Calculated properties

formula, system, method, remark, "E_B(Zn 2p3/2) (adsorbate-free surface E_vac = 0, calibrated to one experimental line) [eV]"
chlorine-passivated Si(100)-2×1 surface with a single Cl on every dimer atom, "Zn atom (in CH3Zn; bonded to C, and to Cl of the surface) of reacted ZnMe2 (split into CH3ClZn (with Cl from the slab, with no bond to the surface) and CH3 (on Si)), θ = 0.85 nm⁻²", r²SCAN ΔSCF on r²SCAN+rVV10 geometries, "its lab check passed, but had no case like this; its calibration, in a metal, may not carry over; other products may be lower", 1028.51
bare wurtzite ZnO(10-10), "surface Zn atom (bonded to 3 O, and to Si of the adsorbate; 0.3 Å above the adsorbate-free surface's top heavy atom) beside the adsorbed product of the step Si2Cl6 → SiCl3* + SiCl3* (SiCl3 = trichlorosilyl), coverage 0.75 per nm²", PBEsol ΔSCF on r²SCAN+rVV10 geometries, "its lab check passed, but had no case like this; its calibration, in a metal, may not carry over; the product may have lower forms", 1026.80